Computed values

crystal; symmetry; system; method; remark; result
Nb6Cr; C2/m; -1% uniaxial strain along [100]; optB86b-vdW; -; density of states within about 0.2 eV of the Fermi level 1.257 states/eV per atom
Ag2CdPbS2Se2; Fmm2; +1.2% shear strain between [100] and [010]; r²SCAN; -; "density of states within about 0.2 eV of the Fermi level 0.090 states/eV per atom; energy relative to the unstrained cell 0.073 meV/atom; shear stress 0.073 GPa"
GaGeSb; P-3m1; -; r²SCAN; -; density of states within about 0.2 eV of the Fermi level 0.051 states/eV per atom
Ta2AlC; R-3m; -; DFT-LDA; -; "density of states within about 0.2 eV of the Fermi level 0.628 states/eV per atom; mean Fermi velocity 4.147 10⁵ m/s"
BaSrCuGa; R3m; -; GGA-PBEsol; -; "density of states within about 0.2 eV of the Fermi level 0.871 states/eV per atom; mean Fermi velocity 2.520 10⁵ m/s; shear modulus (Hill average) 7.14 GPa; Young's modulus (Hill average) 18.80 GPa; elastic constant C11 41.15 GPa; elastic constant C12 14.80 GPa"
TiTaGaAl; Pmmm; -; vdW-DF-cx; -; "density of states within about 0.2 eV of the Fermi level 0.561 states/eV per atom; mean Fermi velocity 5.053 10⁵ m/s"
CoNi₅; P-62m; -; DFT-LDA; -; "density of states within about 0.2 eV of the Fermi level 1.557 states/eV per atom; spin polarisation near the Fermi level -79.20 %; largest spin moment on one atom 1.708 μB"
MgSn₈; I4/mmm; -; HSE; -; density of states within about 0.2 eV of the Fermi level 0.459 states/eV per atom
MgAg₂Cu; I4/mmm; (110) plane strained biaxially by -2.4%; GGA-PBEsol; -; "density of states within about 0.2 eV of the Fermi level 0.292 states/eV per atom; mean Fermi velocity 12.00 10⁵ m/s; energy relative to the unstrained cell 8.695 meV/atom; mean in-plane stress, positive in tension -3.903 GPa"
Nb₅Mo₃; P4/mmm; (100) plane strained biaxially by -2%; r²SCAN+D3(BJ)-ATM; -; "density of states within about 0.2 eV of the Fermi level 0.718 states/eV per atom; energy relative to the unstrained cell 18.33 meV/atom; mean in-plane stress, positive in tension -8.720 GPa"
TaPd2Ni; P4/mmm; -3.6% biaxial strain in the (001) plane; HSE03; -; "density of states within about 0.2 eV of the Fermi level 0.702 states/eV per atom; spin polarisation near the Fermi level 75.76 %; largest spin moment on one atom 0.418 μB; energy relative to the unstrained cell 42.72 meV/atom; mean in-plane stress, positive in tension -14.31 GPa"
In₃AlSb₂As₂; R3m; -; optB86b-vdW; -; density of states within about 0.2 eV of the Fermi level 0.040 states/eV per atom
TiNbMoSi; P4mm; lattice fixed to that of TiNbMoGa; HSE; -; "density of states within about 0.2 eV of the Fermi level 0.570 states/eV per atom; mean Fermi velocity 3.751 10⁵ m/s"
ordered Mg₀.₅Cd₀.₅Cu; Fm-3m; -; DFT-LDA; -; "density of states within about 0.2 eV of the Fermi level 0.266 states/eV per atom; mean Fermi velocity 12.47 10⁵ m/s"
W₂TaSi₂C₅; P3m1; -; DFT-LDA; -; density of states within about 0.2 eV of the Fermi level 0.323 states/eV per atom
SrMgInAl2; Imm2; -; MS0; -; density of states within about 0.2 eV of the Fermi level 0.244 states/eV per atom
Pt2AuCu; P4/mmm; on the lattice of Ni2AuCu; r²SCAN-L; -; "density of states within about 0.2 eV of the Fermi level 0.737 states/eV per atom; mean Fermi velocity 4.873 10⁵ m/s"
SnGe₂C; R3m; under 2 GPa pressure; BEEF-vdW; -; density of states within about 0.2 eV of the Fermi level 0.070 states/eV per atom
CaPdRhGe2; I-4m2; -; GGA-PBEsol; -; "density of states within about 0.2 eV of the Fermi level 0.553 states/eV per atom; shear modulus (Hill average) 42.24 GPa; Young's modulus (Hill average) 112.0 GPa; elastic constant C11 151.0 GPa; elastic constant C12 68.88 GPa; elastic constant C13 92.44 GPa"
VSnS₃Se; Pm; -; r²SCAN+D3(BJ); -; "density of states within about 0.2 eV of the Fermi level 0.353 states/eV per atom; spin polarisation near the Fermi level 74.31 %; largest spin moment on one atom 1.216 μB"
CoAsTe; Pmn2₁; -; GGA-PBEsol; -; "density of states within about 0.2 eV of the Fermi level 0.311 states/eV per atom; shear modulus (Hill average) 79.66 GPa; Young's modulus (Hill average) 197.0 GPa; Poisson's ratio (Hill average) 0.237; longitudinal speed of sound in a polycrystal 5.344 km/s; transverse speed of sound in a polycrystal 3.139 km/s"
Sc₄OSe₃; Cmmm; -; r²SCAN+D3(BJ); doubtful: the average over energy may be far from the value at the Fermi level itself, and can even change the other way; density of states within about 0.2 eV of the Fermi level 0.401 states/eV per atom
MgTiAu₄; Cmmm; -; rVV10; -; density of states within about 0.2 eV of the Fermi level 0.393 states/eV per atom
PdAg₅; Cmmm; (100) in-plane biaxial strain of +2.4%, no out-of-plane cell relaxation; HSE; -; "density of states within about 0.2 eV of the Fermi level 0.213 states/eV per atom; energy relative to the unstrained cell 12.13 meV/atom; mean in-plane stress, positive in tension 4.332 GPa"
Ti₂Ru₆B; Fm-3m; -; GGA-PBEsol; -; "density of states within about 0.2 eV of the Fermi level 1.171 states/eV per atom; shear modulus (Hill average) 112.8 GPa; Young's modulus (Hill average) 297.4 GPa; elastic constant C11 400.6 GPa; elastic constant C12 208.2 GPa; elastic constant C44 125.5 GPa"
YNiAuZn; R3m; -; GGA-PBEsol; -; "density of states within about 0.2 eV of the Fermi level 0.555 states/eV per atom; mean Fermi velocity 5.319 10⁵ m/s; shear modulus (Hill average) 35.48 GPa; Young's modulus (Hill average) 95.16 GPa; elastic constant C11 169.5 GPa; elastic constant C12 90.61 GPa"
InGaNSb; Pmn2₁; -; HSE; -; density of states within about 0.2 eV of the Fermi level 0.104 states/eV per atom
Sr₂CoAuP₂; P-6m2; -; PBEsol+SOC; -; "density of states within about 0.2 eV of the Fermi level 0.559 states/eV per atom; largest orbital moment on one atom, in size 0.113 μB"
Y₂AgSi; Fm-3m; lattice fixed to that of La₂AgSi; MS-PBEl; -; "density of states within about 0.2 eV of the Fermi level 0.848 states/eV per atom; mean Fermi velocity 3.296 10⁵ m/s"
Zr₂InMg; P4/mmm; -; r²SCAN+SOC; -; "density of states within about 0.2 eV of the Fermi level 0.840 states/eV per atom; mean Fermi velocity 3.418 10⁵ m/s"
PdPb₂; I4/mcm; -; DFT-LDA; -; density of states within about 0.2 eV of the Fermi level 0.503 states/eV per atom
Sc₂MoAl₂Ga; C2/m; -; SCAN+rVV10; -; density of states within about 0.2 eV of the Fermi level 0.704 states/eV per atom